Q: What does rev-vdW-DF2 give for In2TeSe (C2/m)?
A: The hole mass (harmonic mean over directions) is 0.225 m_e.

Q: What does GGA-PBEsol give for Mg2Zn3CdO6 (magnesium zinc cadmium oxide) (Cm)?
A: The hole mass (harmonic mean over directions) is 0.669 m_e and the energy of mixing from MgZn2O3 and MgCd2O3 in the Cm structure is 15.42 meV/atom.

Q: What does GGA-PBE give for Li4H3O3Cl (P2_1/m) (remark: doubtful)?
A: The hole mass (harmonic mean over directions) is 4.302 m_e.

Task: estimate the r2SCAN+rVV10 result for a sheet of Al2TeSe (R3m) (2 layers).
Answer: hole mass (harmonic mean over directions) 0.235 m_e

Q: What does GGA-PBE give for Ga4AlP3Sb2 (Cm) (remark: doubtful)?
A: The hole mass (harmonic mean over directions) is 0.124 m_e.

Task: estimate the GFN1-xTB (tight binding) result for HfGeSi4N8 (R3m).
Answer: hole mass (harmonic mean over directions) 1.052 m_e, shear modulus (Hill average) 140.3 GPa, Young's modulus (Hill average) 342.1 GPa, elastic constant C11 403.8 GPa, elastic constant C12 91.31 GPa and elastic constant C13 115.5 GPa

Q: What does GGA-PBEsol give for a sheet of ordered PtSe0.25S0.75Te (remark: doubtful)?
A: The hole mass (harmonic mean over directions) is 1.029 m_e.

Q: What does GGA-PBE give for a sheet of WSeTe (P6_3mc) (2 layers)?
A: The hole mass (harmonic mean over directions) is 0.551 m_e.

Task: estimate the DFT-LDA result for a sheet of MoTe4Br (P-1) (1 layer).
Answer: hole mass (harmonic mean over directions) 0.630 m_e

Task: estimate the revTPSS result for 1T-SnSSe.
Answer: hole mass (harmonic mean over directions) 0.699 m_e

Q: What does vdW-DF-cx give for a sheet of beta-ZrNCl (2 layers)?
A: The hole mass (harmonic mean over directions) is 1.490 m_e.

Q: What does optB88-vdW give for W3S4Se2 (Cm)?
A: The hole mass (harmonic mean over directions) is 0.732 m_e.

Q: What does GGA-PBE give for Al4BP5 (Cm)?
A: The hole mass (harmonic mean over directions) is 0.336 m_e.

Q: What does DFT-LDA give for a sheet of ordered GaSe0.5S0.5 (remark: doubtful)?
A: The hole mass (harmonic mean over directions) is 4.037 m_e.

Task: estimate the GGA-PBEsol result for LaSc2BiO6 (Pmm2) (remark: doubtful).
Answer: hole mass (harmonic mean over directions) 1.895 m_e

Q: What does GGA-PBE give for ordered MgHfZr0.5Ti0.5O5 (Cm) (remark: doubtful)?
A: The hole mass (harmonic mean over directions) is 3.336 m_e.